DFT results

the reaction N2H4* → 2 NH2* on Ru(10-15) precovered with 2.4 Me-amd per nm² (1.69 nm² cell, Me-amd: N,N'-dimethylacetamidinate) was studied in harmonic transition-state theory on rev-vdW-DF2 (remark: this method missed its lab check on clean surfaces' barriers; any barrier to entering the layer is left out), where its log₁₀ of the reaction probability per gas-surface collision at 300 °C, without blocking by the layer equals 0.0. the reaction Rh(C2H4)2(Cp)* → Rh(C2H4)2* + (Cp)* on Rh(211) precovered with 11.2 H per nm² (1.78 nm² cell) was studied in harmonic transition-state theory on rev-vdW-DF2 (remark: this method missed its lab check on clean surfaces' barriers; no saddle, as the path falls straight to the products; may be too fast, as any rise to the separated fragments isn't counted), where its log₁₀ of the reaction probability per gas-surface collision at 300 °C, without blocking by the layer equals 0.0.